Calculated properties

RPBE on r2SCAN geometries gives Nb on Ta's site in amorphous Ta40W35Si25 (mean over sites) (remark: not checked against measurements; a learned potential made the glass; only 2 sites gave a value; sites were chosen for an easy hop of the host's atom) an energy gained on bringing a Ta vacancy from far away to a neighbouring site of 0.04 eV, a vacancy exchange barrier with a neighboring Ta vacancy of 0.78 eV and an activation energy of the vacancy hop relative to that of Ta itself (difference in barriers minus vacancy binding) of -0.10 eV.

r2SCAN predicts that Ga-for-Ta substitution in amorphous Ta50Si20N30 (mean of the per-site values) (remark: not checked against measurements; a learned potential made the glass; sites were chosen for an easy hop of the host's atom) has an energy gained on bringing a Ta vacancy from far away to a neighbouring site of 0.18 eV.